r²SCAN gives the P$_{\mathrm{N}}$-v$_{\mathrm{N}}$ associate in hexagonal GaN (charge 0, Cs symmetry, local vibrational mode: the highest of 3, mainly a stretch of Ga-P, in a phonon gap) a fractional contribution of the defect's phosphorus atom to the kinetic energy of the mode of 0.74, a kinetic energy distribution (KED) fraction for one gallium atom 2.21 Å from the defect's phosphorus of 0.17, a kinetic energy distribution (KED) fraction for one gallium atom 2.26 Å from the defect's phosphorus of 0.04 and an angle between the c axis and the displacement of the defect P atom of 52 °.

r²SCAN gives the Mg$_{\mathrm{Hf}}$-Si$_{\mathrm{Hf}}$ associate in HfZrO$_4$ (Pc, monoclinic) (polar orthorhombic phase, Hf and Zr in alternate (001) planes, charge -2, C1 symmetry, local vibrational mode: the 3rd highest of 3, mostly of atoms other than the defect's Si) a fraction of the mode's kinetic energy on one O atom 1.65 Å from the defect Si atom of 0.45, a fraction of the mode's kinetic energy on one O atom 1.64 Å from the defect Si atom of 0.20, a fraction of the mode's kinetic energy on one O atom 1.60 Å from the defect Si atom of 0.17, a fraction of the mode's kinetic energy on one O atom 1.69 Å from the defect Si atom of 0.08 and a fractional contribution of the defect's silicon atom to the kinetic energy of the mode of 0.04.

r²SCAN gives Al on La's site next to interstitial H in hexagonal La2O3 (P-3m1) (charge +1, C1 but nearly Cs symmetry, local vibrational mode: the 7th highest of 7, shared by the defect's Al and H) a fractional contribution of the defect's hydrogen atom to the kinetic energy of the mode of 0.52, a fraction of the mode's kinetic energy on one O atom 1.80 Å from the defect Al atom of 0.23, a fractional contribution of the defect's aluminum atom to the kinetic energy of the mode of 0.13, a kinetic energy distribution (KED) fraction for the more strongly contributing of 2 O atoms located 1.79 Å from the defect Al of 0.05, a KE(O)/KE(mode) for O at 1.79 Å from defect Al (lower ratio of 2 such atoms) of 0.03 and an angle between the c axis and the displacement of the defect H atom of 87 °.

r²SCAN gives C on Si's site next to vanadium (V, which isn't a vacancy) on Si's site in 4H-SiC (P63mc) (4H polytype, charge -1, C1 symmetry, local vibrational mode: the 4th highest of 5 found about its light atoms, mostly of atoms other than the defect's C, in a phonon gap) (remark: the defect has a further local mode, which wasn't calculated) a proportion of the vibrational mode's kinetic energy localised on one carbon atom 1.61 Å from the defect's carbon of 0.29, a kinetic energy distribution (KED) fraction for one carbon atom in the vicinity of the defect of 0.16, a proportion of the vibrational mode's kinetic energy localised on one carbon atom 1.70 Å from the defect's carbon of 0.14, a proportion of the vibrational mode's kinetic energy localised on one carbon atom 1.67 Å from the defect's carbon of 0.10, a proportion of the vibrational mode's kinetic energy localised on one carbon atom 1.69 Å from the defect's carbon of 0.03 and a kinetic energy distribution (KED) fraction for one vanadium atom in the vicinity of the defect of 0.03.

r²SCAN gives the Ag$_{\mathrm{Zn}}$-Li$_{\mathrm{i}}$ associate in wurtzite ZnO (P6$_3$mc, hexagonal) (charge +1, Cs symmetry, local vibrational mode: the 4th highest of 5, mostly of atoms other than the defect's Li, in a phonon gap) a kinetic energy distribution (KED) fraction for one zinc atom 2.43 Å from the defect's lithium of 0.02.

r²SCAN gives the Bi$_{\mathrm{Ge}}$-C$_{\mathrm{Ge}}$ associate in diamond-cubic Ge (at the measured lattice, charge +1, C3v symmetry, local vibrational mode: the highest of 2, 2-fold degenerate) a fractional contribution of the defect's carbon atom to the kinetic energy of the mode of 0.94, a fraction of the mode's kinetic energy on a Ge atom 2.09 Å from the defect's C atom (largest fraction among 3 such atoms) of 0.02, a 2nd largest fractional contribution to the mode kinetic energy among the 3 Ge neighbours 2.09 Å away from the C of the defect of 0.02 and a 3rd largest fractional contribution to the mode kinetic energy among the 3 Ge neighbors 2.09 Å away from the C of the defect of 0.02.

r²SCAN gives B on Al's site next to Ga on Al's site in wurtzite AlN (P63mc) (charge +1, C1 symmetry, local vibrational mode: the highest of 2) a fractional contribution of the defect's boron atom to the kinetic energy of the mode of 0.60, a fraction of the mode's kinetic energy on one N atom 1.52 Å from the defect B atom of 0.17, a kinetic energy distribution (KED) fraction for the more strongly contributing of 2 N atoms located 1.53 Å from the defect B of 0.05, a KE(N)/KE(mode) for N at 1.53 Å from defect B (lower ratio of 2 such atoms) of 0.04 and an angle between the c axis and the displacement of the defect B atom of 66 °.

r²SCAN gives the La$_{\mathrm{Zr}}$-H$_{\mathrm{i}}$ associate in ZrSiO$_4$ (I4$_1$/amd, tetragonal) (charge 0, C1 symmetry, local vibrational mode: the 3rd highest of 4, mostly of atoms other than the defect's H, in a phonon gap) a fraction of the mode's kinetic energy on one O atom 0.99 Å from the defect H atom of 0.54, a kinetic energy distribution (KED) fraction for one silicon atom in the vicinity of the defect of 0.29 and a fractional contribution of the defect's hydrogen atom to the kinetic energy of the mode of 0.09.

r²SCAN gives the Si$_{\mathrm{In}}$-O$_{\mathrm{i}}$ associate in bixbyite In$_2$O$_3$ (Ia$\bar{3}$, cubic) (charge -1, C1 symmetry, local vibrational mode: the highest of 6 found about its light atoms, mainly a stretch of Si-O) (remark: further local modes may be missing) a fractional contribution of the defect's oxygen atom to the kinetic energy of the mode of 0.70, a fractional contribution of the defect's silicon atom to the kinetic energy of the mode of 0.23, a fraction of the mode's kinetic energy on one O atom 1.66 Å from the defect Si atom of 0.03 and an angle of the mode eigenvector to a ⟨110⟩ axis at the defect's oxygen atom of 18 °.

r²SCAN gives Mg on In's site next to P on In's site in zinc-blende InP (F-43m) (charge 0, C1 symmetry, local vibrational mode: the 3rd highest of 12 found about its light atoms) (remark: further local modes may be missing; less sure, as it changed much with one k-point; may lie within the host's longitudinal optical band) a fraction of the mode's kinetic energy on a P atom 2.51 Å from the defect's Mg atom (smaller fraction of 2 such atoms) of 0.06, a kinetic energy distribution (KED) fraction for one phosphorus atom 2.55 Å from the defect's magnesium of 0.04 and an angle of the mode eigenvector to a ⟨110⟩ axis at the defect's phosphorus atom of 8 °.

r²SCAN gives the Si$_{\mathrm{Y}}$-O$_{\mathrm{i}}$ associate in cubic Y$_2$O$_3$ (Ia$\bar{3}$, cubic) (charge -1, C1 symmetry, local vibrational mode: the 5th highest of 5 found about its light atoms) (remark: may lie within the host's longitudinal optical band) a fractional contribution of the defect's oxygen atom to the kinetic energy of the mode of 0.19, a modal KE fraction (O neighbor, 2.57 Å from defect O) of 0.16, a modal KE fraction (O neighbor, 2.56 Å from defect O) of 0.14, a kinetic energy distribution (KED) fraction for one oxygen atom in the vicinity of the defect of 0.06, a modal KE fraction (O neighbor, 2.62 Å from defect O) of 0.05 and a fraction of the mode's kinetic energy on one O atom 1.65 Å from the defect Si atom of 0.03.

r²SCAN gives the C$_{\mathrm{O}}$-Sr$_{\mathrm{Hf}}$ associate in ferroelectric orthorhombic HfO$_2$ (charge +1, at a 3-fold site of O, C1 symmetry, local vibrational mode: the highest of 2) a fractional contribution of the defect's carbon atom to the kinetic energy of the mode of 0.63, a fraction of the mode's kinetic energy on one O atom 1.39 Å from the defect C atom of 0.28 and a fraction of the mode's kinetic energy on one O atom 1.42 Å from the defect C atom of 0.09.